First-principles data

crystal & space group & case & functional & remark & calculated electronic band gap [eV] \\
\hline
scandium orthoaluminate perovskite & - & - & HSE06 hybrid DFT & - & 6.61 \\
KSrDyWO₆ & F-43m, #216 & - & HSE06 hybrid DFT & 4f levels left out & 3.97 \\
Sr₃MgIrO₆ & R-3c, #167 & - & r2SCAN meta-GGA & - & 0.08 \\
MgBe₂Te₃ & Cc, #9 & - & HSE06 hybrid DFT & - & 2.77 \\
TiW₂O₈ & P-3m1, #164 & - & HSE06 hybrid DFT & - & 3.89 \\
tristrontium tellurate (Sr₃TeO₆) & R-3, #148 & - & HSE06 hybrid DFT & - & 5.15 \\
In3TaO7 & P-1 & - & HSE06 hybrid DFT & - & 3.21 \\
Pb₂PtO₄ & Pbam, #55 & - & HSE06 hybrid DFT & - & 1.09 \\
Pb₁₅HgO₁₆ & Cm, #8 & - & HSE06+D3 & - & 2.62 \\
Pb2SiSe4 & P21/c & - & r2SCAN meta-GGA & - & 2.10 \\
AgMgGaTe₃ & Cm, #8 & - & HSE06 hybrid DFT & - & 1.02 \\
PdAsS & Pbcn, #60 & - & HSE06+D3 & - & 1.49 \\
Zr15SnO32 & P1 & - & G0W0 with spin-orbit coupling & - & 5.41 \\
CaBi2O4 & C2/c & - & HSE06 hybrid DFT & - & 3.88 \\
Ba₂₄Sr₇PbO₃₂ & R3m, #160 & - & r2SCAN meta-GGA & - & 2.70 \\
(NH₄)₈Ge(TeBr₆)₃Br₆ & Pm-3m, #221 & start: r²SCAN & GW (G₀W₀@r²SCAN) & - & 2.92 \\